DFT results

## tetragonal Mg$_{2}$SnSiN$_{4}$ in I$\bar{4}$2m, holes
HSE06 + SOC results
max. power factor/τ (T = 300 K): 12 ×10¹⁰ W/(m K² s)
max. power factor/τ (T = 600 K): 22 ×10¹⁰ W/(m K² s)
max. power factor/τ (T = 900 K): 30 ×10¹⁰ W/(m K² s)

## LiNbO3-type magnesium metatitanate in R3c, holes
HSE06 + SOC results
max. power factor/τ (T = 300 K): 15 ×10¹⁰ W/(m K² s)
max. power factor/τ (T = 600 K): 34 ×10¹⁰ W/(m K² s)
max. power factor/τ (T = 900 K): 40 ×10¹⁰ W/(m K² s)

## rhombohedral TlPrTe$_{2}$ in R$\bar{3}$m, holes
hybrid DFT (HSE06) results
max. power factor/τ (T = 300 K): 1.8 ×10¹⁰ W/(m K² s)
max. power factor/τ (T = 600 K): 5.0 ×10¹⁰ W/(m K² s)
max. power factor/τ (T = 900 K): 9.6 ×10¹⁰ W/(m K² s)

## tetragonal Ca$_{11}$Si$_{4}$O$_{18}$S in I4/mmm, holes
r²SCAN + SOC results
max. power factor/τ (T = 300 K): 17 ×10¹⁰ W/(m K² s)
max. power factor/τ (T = 600 K): 19 ×10¹⁰ W/(m K² s)
max. power factor/τ (T = 900 K): 20 ×10¹⁰ W/(m K² s)